Computed values

crystal; space group; case; functional; remark; result
A15 Nb3In; -; Pb replacing In, 1 of 8 replaced; HSE06; doubtful: it includes the strain energy of another functional's geometry; energy of substitution 0.2 eV
titanium iron aluminum silicide (Ti3FeAl3Si2); #157; neutral missing Si atom, cell size N_atoms = 27; HSE06; -; D(E) averaged from about 0.4 eV below to about 0.4 eV above E_F 0.490 states/eV per atom
Pb8Se5STe2; F222; -; HSE06; -; average distance from S to its 6 nearest neighbors 3.065 Å
Sc4Pb5Ge3; Cm; -; BLYP; -; D(E) averaged from about 0.4 eV below to about 0.4 eV above E_F 0.556 states/eV per atom
Zr3GeO8; I-42m; Re substituting for Zr (4-fold site), 8.33% Re; DD-r²SCANH; -; "theoretical occupied-unoccupied gap 2.464 eV; net spin magnetization integrated over the cell 1 μ_B"
ordered Ga0.5Al0.5P0.5Sb0.5; #6; -; r²SCAN; -; "theoretical largest E_g near the Fermi energy 0.344 eV; theoretical occupied-unoccupied gap 0.344 eV"
In2 S1 Se2; -; Te replacing Se (site 1 of 2) in a sheet, 1 of 8 replaced; TASK; -; ionization potential 6.2 eV
ordered Ba0.5Ca0.5As0.5P0.5; #156; -; r²SCAN; -; Θ_D (elastic) 279.1 K
calcium lanthanum palladium germanide (CaLaPd4Ge2); #187; (11-20) facet, slab thickness = 6.5 Å; PET-OMat-S (machine-learned potential); -; specific surface energy 0.9 J m-2
trigonal BaSi2; P-3m1; neutral Au interstitial, 27-atom cell; PBEsol; -; D(E) averaged from about 0.4 eV below to about 0.4 eV above E_F 0.337 states/eV per atom
(1 1 0)-oriented intermetallic Sr3Cu2In4 surface; #12; slab thickness = 4.3 Å; HSE06; doubtful: it includes the strain energy of another functional's geometry; specific surface energy 0.7 J m-2
intermetallic Ba2Au; #140; neutral missing Au atom, cell size N_atoms = 24; HSE06; -; D(E) averaged from about 0.4 eV below to about 0.4 eV above E_F 0.851 states/eV per atom
gallium aluminum arsenide (GaAl5As6); #21; -; DD-RSH-CAM; -; "theoretical largest E_g near the Fermi energy 2.106 eV; theoretical occupied-unoccupied gap 2.106 eV"
(10-10)-oriented intermetallic Mg4NiAu2 surface; #166; slab thickness = 3.9 Å; vdW-DF-cx; -; theoretical electronic band gap 0.0 eV
(0 0 1)-oriented intermetallic Sr5Ga2 surface; #15; slab thickness = 8.1 Å; r²SCAN+SOC; doubtful: it includes the strain energy of another functional's geometry; specific surface energy 0.6 J m-2
intermetallic Ti5Ru6Al; #71; -; r²SCAN+SOC; -; D(E) averaged from about 0.4 eV below to about 0.4 eV above E_F 0.310 states/eV per atom
(1 1 0)-oriented intermetallic CoPt2 surface; #139; slab thickness = 5.7 Å; GAM; doubtful: it includes the strain energy of another functional's geometry; specific surface energy 2.0 J m-2
Sr3Al3Si2NbO14; P321; -; PBEsol; -; enthalpy of formation -3.0 eV per atom
(1 1 0)-oriented intermetallic Ta3Ru4Al surface; #123; slab thickness = 4.3 Å; PBEsol; -; theoretical electronic band gap 0.0 eV
indium titanium oxide (In2Ti2O7); #12; -; HSE06; -; theoretical smallest valence-to-conduction band gap at the same k-point 4.884 eV
Ru3GaAl2; Cmmm; neutral Ga vacancy, 24-atom cell; r²SCAN; -; D(E) averaged from about 0.4 eV below to about 0.4 eV above E_F 0.895 states/eV per atom
Sc5Co2Ag; Fmmm; Cd substituting for Ag, 1 in 4; r²SCAN; -; energy of substitution 0.1 eV
strontium scandium phosphide (SrScP); -; (100)-oriented slab, film thickness ~10 Å, plane indexed on the ordered lattice; r²SCAN; -; D(E) averaged from about 0.2 eV below to about 0.2 eV above E_F 0.704 states/eV per atom
tantalum niobium vanadium germanide (Ta2Nb3VGe4); #38; -; r²SCAN; -; enthalpy of formation -0.4 eV per atom